DFT results

Ag2NiInF7 (Imma) by r²SCAN+U → energy separation to the next valence band of the same spin 0.00 eV
CsBiCuTe3 (P2_1/m) by r²SCAN+rVV10 → mean net atomic charge of Cs from Bader analysis 0.77 e, mean net atomic charge of Bi from Bader analysis 0.85 e, mean net atomic charge of Cu from Bader analysis 0.24 e, mean net atomic charge of Te from Bader analysis -0.62 e
SrScPt2 (R-3m) by r²SCAN → unscreened free-carrier plasma energy ħω_p 3.62 eV, smallest eigenvalue of the unscreened plasma frequency tensor 3.51 eV, position of the lowest plasmon resonance 9.33 eV, αs (opaque sample) 47 %, light transmittance τv of a 10 nm layer 23 %, energy width ΔE of the hyperbolic window 0.00 eV
RhCu3Al6 (P3m1) by r²SCAN → ε1 at 633 nm 9.6, dielectric loss factor ε″ at 633 nm wavelength 22
YSc4Si4 (P2_12_12_1) by r²SCAN → NN Si–Si separation 2.46 Å, nearest-neighbour bond length d(Sc–Si) 2.70 Å, nearest-neighbour bond length d(Y–Si) 2.90 Å
C23H40N2O5 (P1) by r²SCAN+rVV10 → mean net atomic charge of C from Bader analysis 0.30 e, mean net atomic charge of H from Bader analysis 0.05 e, mean net atomic charge of O from Bader analysis -1.22 e, mean net atomic charge of N from Bader analysis -1.30 e
Y6BiAs5 (C2/m) by HSE06 → calculated fundamental gap including spin–orbit effects 0.00 eV
ordered SrMg2Sn1.5Ge0.5 (P-4m2) by r²SCAN → R(450 nm) 56 %, R(550 nm) 47 %, R(633 nm) 38 %, R(650 nm) 37 %